Simulation summary

scheelite-type yttrium orthovanadate(001) (film thickness 5.6 Å) was studied in r2SCAN, where its ionization potential equals 7.64 eV.

Neutral V(N) (5-fold site) in Ca₃BN₃ [#123] (pure-element reservoirs, 28-atom supercell) was studied in PBE+D4 (remark: doubtful: it includes the strain energy of another functional's geometry), where its defect formation energy equals 4.25 eV.

Neutral V(Mg) (site 2 of 2) in ordered Mg₀.₃₇₅Zn₀.₆₂₅O [#38] (pure-element reservoirs, 32-atom supercell) was studied in PBE (remark: doubtful: it includes the strain energy of another functional's geometry), where its defect formation energy equals 8.20 eV.

Neutral V(Zr) (site 1 of 2) in ordered Hf₀.₂₅Zr₀.₇₅O₂ [#121] (pure-element reservoirs, 24-atom supercell) was studied in PBE (remark: doubtful), where its defect formation energy equals 15.87 eV.